r²SCAN+U+rVV10 predicts that C₄H₂₀MnN₂O₁₀S₂ in P-1 has a G of 12.1 GPa, an E of 31.8 GPa, a lateral contraction ratio ν of 0.32, a mass per unit volume of 1.91 g/cm³, a bulk modulus of 22.6 GPa and a universal elastic anisotropy index of 3.9.
r²SCAN gives Ta₅Mn₃ in P4/mmm a G of 115 GPa, an E of 298 GPa, a lateral contraction ratio ν of 0.29, a mass per unit volume of 14.7 g/cm³, a bulk modulus of 240 GPa and a universal elastic anisotropy index of 0.22.
r²SCAN gives Pd₃Pt₃In₂ in Pmmm an In 5p orbital occupancy per atom of 2.0 and a normalized first moment of the occupied In 5p projected density of states about E_F of -4.13 eV.
r²SCAN+rVV10 gives BaTiSe3 in C2221 (remark: elastically unstable) a mass per unit volume of 5.43 g/cm³.
r²SCAN+U gives CuMgCoF6 in C2/c an E_f of -2.63 eV per atom.
r²SCAN+rVV10 predicts that Sr6RhSb2 in P-62m has a plasma energy of 0.91 eV, a v_F,rms of 1.30 ×10⁵ m/s, an electrical resistivity times electron MFP of 99.7 ×10⁻¹⁶ Ω m², a lowest plasma frequency ω_p of 0.53 eV, a largest principal plasma frequency of 1.39 eV and a resistivity scaling figure of merit ρλ for the best axis of 51.1 ×10⁻¹⁶ Ω m².
r²SCAN gives TiNbCu₄ in Immm a size of the Nb NMR quadrupolar coupling C_Q of 74.0 MHz, a position of the highest-frequency peak in the niobium NQR spectrum of 12.3 MHz, a V_zz(Cu) of 3.29 ×10²¹ V/m², an EFG asymmetry (Cu) of 0.01, a size of the Cu NMR quadrupolar coupling C_Q of 17.5 MHz and a position of the highest-frequency peak in the copper NQR spectrum of 8.75 MHz.
r²SCAN gives Ti2Ni9Cu in P4/mmm a volume per atom of 11.2 Å³ per atom.
r²SCAN gives RaYF₅ in C2/c a CBM effective mass of 0.57 m_e.
r²SCAN+rVV10 predicts that CsMgScS₃ in Cmcm has a volume per atom of 25.8 Å³ per atom.
r²SCAN gives MnFeOTe in P21/m an avg. Bader vol. (Mn) of 12.7 Å3, an avg. Bader vol. (Fe) of 12.6 Å3, an avg. Bader vol. (O) of 13.5 Å3 and an avg. Bader vol. (Te) of 37.3 Å3.
r²SCAN gives MgZn₂Ga₇ in Cmmm a plasma energy of 6.27 eV, a v_F,rms of 9.70 ×10⁵ m/s, an electrical resistivity times electron MFP of 13.1 ×10⁻¹⁶ Ω m², a lowest plasma frequency ω_p of 5.07 eV, a largest principal plasma frequency of 7.53 eV and a resistivity scaling figure of merit ρλ for the best axis of 9.94 ×10⁻¹⁶ Ω m².
HSE gives K₃U₂ZrO₉ in P3m1 a theoretical band gap of 2.84 eV.
r²SCAN+rVV10 predicts that C₁₀H₄Br₄N₂ in P-1 has a m_e* at 6° from a of 4.3 m_e, an electron effective mass in a direction tilted 10 degrees from the perpendicular to the ab plane of 13 m_e and an electron effective mass at 4° from the normal to the ac plane of 17 m_e.
r²SCAN+rVV10 gives Cs2HgSn3Br8 in R3m a shortest Sn–Br bond length of 2.94 angstrom, a shortest Cs–Br bond length of 3.42 angstrom and a shortest Hg–Br bond length of 3.45 angstrom.
r²SCAN predicts that alpha-PbO2 in Pbcn has an avg. Bader vol. (Pb) of 13.9 Å3 and an avg. Bader vol. (O) of 13.6 Å3.
r²SCAN predicts that Y₂Cu₃Ga₅ in Ibam has a Ga 4p orbital occupancy per atom of 2.4 and a normalized first moment of the occupied Ga 4p projected density of states about E_F of -3.19 eV.
As measured, Pm2O3 (P-3m1) has a density of 7.49 g/cm³ (A-form (hexagonal)). r²SCAN predicts that Pm2O3 in P-3m1 has a G of 49.2 GPa, an E of 132 GPa, a lateral contraction ratio ν of 0.34, a mass per unit volume of 7.45 g/cm³, a bulk modulus of 134 GPa and a universal elastic anisotropy index of 3.4.
HSE predicts that Mg3VO4 in P2/c has a theoretical smallest direct gap of 3.38 eV.
r²SCAN gives Fr₂NaAsO₄ in P2₁/m an electron effective mass m_e* at 13° to [10−1] of 0.33 m_e and an electron mass transverse to that direction of 0.35 m_e.
r²SCAN gives LiLaMg₁₁ in C2/m a resistivity × MFP, worst axis of 31.5 ×10⁻¹⁶ Ω m².
r²SCAN predicts that Sr₂InRhO₆ in P2₁/c has an average Bader charge of Sr of 1.63 e, an average Bader charge of In of 1.98 e, an average Bader charge of Rh of 1.85 e and an average Bader charge of O of -1.18 e.
r²SCAN gives CrCo₂Rh₉ in P4/mmm an on-site magnetic moment m_Cr of -2.75 Bohr magnetons and an on-site magnetic moment m_Co of 2.24 Bohr magnetons.
r²SCAN+rVV10 gives the 121Sb Mössbauer spectrum of SbI2Br3Cl6 in C2/m a Sb Mössbauer shift δ (w.r.t. InSb) of 4.72 mm/s, a Sb quadrupole coupling constant of 1.64 mm/s, a V_zz(Sb) of -3.74 ×10²¹ V/m² and an EFG asymmetry (Sb) of 0.08.
r²SCAN gives ScPd₆Sb₂ in C2/m a ⟨ε_2^inter⟩ (800–2500 nm) of 36.
r²SCAN+rVV10 predicts that C₄H₄N₂NiO₁₀V₄ in Cmcm has an avg. Bader vol. (Ni) of 8.2 Å3, an avg. Bader vol. (V) of 7.6 Å3, an avg. Bader vol. (C) of 9.6 Å3, an avg. Bader vol. (O) of 15.2 Å3, an avg. Bader vol. (N) of 12.4 Å3 and an avg. Bader vol. (H) of 5.1 Å3.
r²SCAN+rVV10 predicts that thallium gallium diselenide (TlGaSe₂) in I4/mcm has a DOS effective mass m_d* of the conduction band of 0.38 m_e, a conduction band effective density of states N_c at 300 K of 5.8e+18 per cm³, an energy separation to the next conduction band of 1.83 eV, an effective mass of holes of 0.58 m_e, a hole DOS effective mass of 1.1 m_e and a hole effective density of states (Nv) at 300 K of 3e+19 per cm³.
r²SCAN predicts that Zr4PdZn in I422 has an avg. Bader vol. (Zr) of 19.5 Å3, an avg. Bader vol. (Pd) of 22.9 Å3 and an avg. Bader vol. (Zn) of 19.4 Å3.
r²SCAN gives Ir₂VSi in P4/mmm an unscreened intraband plasma energy of 4.66 eV, a solar absorptance of an opaque sample of 49 %, a visible light transmission (VLT) through a 10 nm film of 17 % and a ⟨ε_2^inter⟩ (800–2500 nm) of 15.
r²SCAN gives Ba3Mg4Zn4 in Immm a stiffness matrix element C11 of 32.2 GPa, a stiffness matrix element C12 of 34.9 GPa, a stiffness matrix element C13 of 25.5 GPa, a stiffness matrix element C22 of 39.4 GPa, a stiffness matrix element C23 of 10.4 GPa and a stiffness matrix element C33 of 41.2 GPa.
r²SCAN predicts that Ba₃Tm₄O₉ in R32 has a DOS effective mass m_d* of the conduction band of 1.0 m_e, a conduction band effective density of states N_c at 300 K of 2.7e+19 per cm³, an energy separation to the next conduction band of 0.94 eV, an effective mass of holes of 3.5 m_e, a hole DOS effective mass of 3.2 m_e and a hole effective density of states (Nv) at 300 K of 1.5e+20 per cm³.
r²SCAN+rVV10 shifted to the HSE06 gap gives Y₂CI₂ in P-3m1 a theoretical excess of the optical onset over the energy gap of 0.45 eV, a direct absorption onset at α = 10 μm⁻¹ of 1.63 eV, an absorption coefficient at 589 nm from direct transitions of 16 per μm and a theoretical maximum power conversion efficiency of a 0.5 μm thick solar cell from direct absorption of 19.8 %.